First-principles data

Crystal  Space group  System  Theory  Result
L10 GaMn  No. 123  molybdenum at the manganese position (MoMn), doped with 12.5% molybdenum and biaxially strained by +1.5% in the (001) plane  GGA-PBE  near-Fermi-level density of states (DOS, window half-width ≈ 0.4 eV) 0.560 states/eV per atom; spin polarization near the Fermi level -18.21 %; cell spin magnetic moment 18.49 Bohr magnetons; maximum spin magnetic moment on a single atom 2.654 Bohr magnetons
Co6MoTa  No. 123  titanium at the tantalum position (TiTa), site fraction 1/4  GGA-PBEsol  near-Fermi-level density of states (DOS, window half-width ≈ 0.4 eV) 0.957 states/eV per atom